Compound & Symmetry & Case & Method & Remark & Result \\
\hline
a-SiBCN (8 at.% H, Si$_{28}$B$_{24}$N$_{54}$C$_8$H$_{10}$ supercell) & - & reaction B-N + NH3 → B-NH2 + H-N of one molecule with one B-N bond, at one 1.45 Å bond picked as typical, with the attacked B bonded to 2 N and 1 C, and the leaving N to 1 B and 2 Si at angles of 104° and 116° to the bond, with the molecule beside it, before it reacts & r²SCAN+rVV10 & the glass is a bond-switching model; other bonds change too & r(B_attacked–N_leaving) 1.45 angstrom; r(B_attacked–N_molecule) 4.13 angstrom; distance between the N of the molecule and the transferred H 1.03 angstrom; distance between the leaving N and the transferred H 4.81 angstrom \\
gaseous (CF3CO)2O & - & name: trifluoroacetic anhydride & binary-encounter-Bethe (BEB) theory on Hartree-Fock orbitals with an ωB97M-V threshold & not checked against measurements & rate coefficient for ionization by electron impact (Maxwell–Boltzmann distribution, k_BT_e = 2 eV) 3.1e-17 m³/s; rate coefficient for ionization by electron impact (Maxwell–Boltzmann distribution, k_BT_e = 3 eV) 4.4e-16 m³/s; rate coefficient for ionization by electron impact (Maxwell–Boltzmann distribution, k_BT_e = 5 eV) 5.2e-15 m³/s; rate coefficient for ionization by electron impact (Maxwell–Boltzmann distribution, k_BT_e = 10 eV) 4.7e-14 m³/s \\
H/GaP(001)-(2×2) & - & reaction P2(g) → P2* (adsorption of a growth species), one H on each dimer, 1.18 nm² cell & r²SCAN+rVV10 & - & shortest bond from the adsorbed P to the surface's P 2.23 Å; shortest bond from the adsorbed P to the surface's Ga 2.64 Å \\
BH$_3$* + F* → BH$_2$* + HF* on Mo(110) (10.7 F/nm² precoverage) & - & lateral cell area: 1.12 nm² & r²SCAN+rVV10//rev-vdW-DF2 & the same calculation in rev-vdW-DF2 missed its lab check on clean surfaces' barriers; the layer has a lower arrangement that the search missed; the layer rearranges into a higher form than its reference, and a lower one may exist & change in transition-state energy from the clean surface, with both energies relative to the gas 0.53 eV \\
grain boundary diffusion of O along the Σ5 (210)[001] symmetric tilt grain boundary in fcc Rh & - & - & RPBE & the same calculation in r2SCAN missed its lab check & excess energy of O on a substitutional site over the most favorable O configuration there 0.28 eV; energy of the O interstitial relative to the lowest-energy O configuration there 0.00 eV \\
zinc-blende indium(III) phosphide & F$\bar{4}$3m & Si$_{\mathrm{i}}$ center, atoms exchanged with reservoirs of the pure elements & hybrid DFT (HSE06) & a lower state may be missing; not checked against measurements & midgap formation energy 2.94 eV; thermodynamically stable charge state at E$_F$ = E$_{VBM}$ + E$_g$/2 2 e; charge-state +2 formation energy (E$_F$ at the VB maximum) 1.52 eV \\
amorphous In-Ga-O with In:Ga = 1:1 & - & O atom (neighbours Ga at 1.84 Å (which has 4 O), Ga at 1.86 Å (4 O), In at 2.17 Å (5 O)), defect-free, melt-quenched sample 3 & r²SCAN ΔSCF & not checked against measurements; a learned potential made the glass & O 1s chemical shift in binding energy, referenced to the average of all O sites in the defect-free film 0.17 eV \\
gaseous ZrF3 & - & name: zirconium trifluoride & CCSD(T)//ωB97X-D3(BJ) & not checked against measurements & adiabatic ionisation energy 7.93 eV; vertical first electron affinity 1.09 eV; AEA 1.12 eV; anion vertical electron detachment energy (VEDE) 1.18 eV \\
Ba$_2$HfO$_4$ member of the Ruddlesden-Popper homologous series & - & pseudomorphic (001) layer, in-plane strain ε$_{xx}$ = ε$_{yy}$ = +2%, I4/mmm, indexed on the ideal RP cell with b ≥ a & PBEsol on r²SCAN+rVV10 geometries & not checked against measurements; functionals give different space groups & average Born effective charge of Ba along the a axis 2.52 e; average Born effective charge of Ba along the b axis 2.52 e; average dynamical effective charge of barium in the c direction 3.03 e; average Born effective charge of Hf along the a axis 5.58 e; average Born effective charge of Hf along the b axis 5.58 e; average dynamical effective charge of hafnium in the c direction 5.20 e \\
α-aluminium oxide & - & V$_{\mathrm{O}}$–V$_{\mathrm{O}}$ complex, charge -1, spin 1/2, about Ci symmetry, nucleus: O with 4 Al at 1.84 to 1.97 Å, 3.04 Å from the atom with the most spin, mean of 2 alike & PBEsol on HSE06 geometries & - & a$_{iso}$(¹⁷O) -23.5 MHz; anisotropic part b of the ¹⁷O hyperfine interaction (A∥ = a$_{iso}$ + 2b) -1.49 MHz; ¹⁷O nuclear quadrupole coupling e²Qq/h 1.97 MHz; Voronoi spin population of the atom 0.014 electrons \\
single Bi atom on unsupported single-vacancy (SV) graphene, one C removed and the 3 vacancy-edge atoms exchanged for N & - & - & r²SCAN+rVV10 & this method missed its lab check & adsorption energy at the most stable site, relative to the isolated atom (positive = bound) 1.98 eV; energy at the top of the pass-through barrier, relative to the atom far from the sheet 3.65 eV; energy at the most stable site relative to bulk Bi 0.56 eV; relative energy of the pass-through transition state (zero: Bi atom in its bulk) 6.20 eV; energy of the most strongly bound site measured from the adatom state on the pristine sheet -1.80 eV; energy change from an adatom on the pristine sheet to the transition state for crossing the sheet 3.83 eV \\
Al(110) slab, initially bare, with O surface coverage of 4.4 atoms per square nanometre & - & reaction O(g) → O(surface), A = 0.90 nm² per surface cell & RPBE//r²SCAN+rVV10 & r2SCAN+rVV10 missed its lab check; a rebuilt layer, which a real surface needn't reach & integral reaction energy at this coverage, averaged from zero coverage -6.84 eV \\